Computed values

- tetragonal In2GeTe (I-42d): G₀W₀@HSE06 with spin-orbit coupling E_inv (G0W0, negative for inverted bands) 0.49 eV, classification margin from one-shot GW 0.49 eV, lasting inversion energy E_inv at the G_0W_0 level 0.49 eV
- rhombohedral elemental bismuth: G₀W₀@HSE06 with spin-orbit coupling E_inv (G0W0, negative for inverted bands) -2.54 eV, classification margin from one-shot GW 0.06 eV, lasting inversion energy E_inv at the G_0W_0 level -0.06 eV
- orthorhombic mercuric selenide (Pnma): G₀W₀@HSE06 with spin-orbit coupling E_inv (G0W0, negative for inverted bands) 2.54 eV, classification margin from one-shot GW 2.54 eV
- rhombohedral silver antimony diselenide (R-3m): G₀W₀@HSE06 with spin-orbit coupling E_inv (G0W0, negative for inverted bands) 0.93 eV, classification margin from one-shot GW 0.93 eV, lasting inversion energy E_inv at the G_0W_0 level 0.93 eV